DFT results

Crystal; Case; Theory; Remark; Result
4H-SiC; nearest-neighbor F_{C}–V_{C} pair, 4H polytype, charge 0, spin 1/2, on the quasi-cubic site of C and the quasi-cubic site of C, about C1 symmetry, nucleus: C with 4 Si at 1.86 to 1.89 Å, 1.86 Å from the atom with the most spin; HSE06 hybrid DFT; -; "A_iso(¹³C) 4.04 MHz; anisotropic ¹³C HFC A_aniso (A∥ = A_iso + 2A_aniso) 3.19 MHz; spin density integrated over the atom's Voronoi cell 0.034 electrons; atomic s spin population ρ_s (PAW sphere) 0.001 electrons; local p-channel spin population (PAW-sphere projection) 0.009 electrons"
cubic diamond (C); As_{C}, charge 0, spin 1/2, about C3v symmetry, nucleus: C with 3 C at 1.52 Å and 1 As at 1.79 Å, 1.79 Å from the atom with the most spin; PBEsol on HSE06 geometries; the cell is far too small for this state; "A_iso(¹³C) 73.4 MHz; anisotropic ¹³C HFC A_aniso (A∥ = A_iso + 2A_aniso) 1.69 MHz; spin density integrated over the atom's Voronoi cell 0.026 electrons"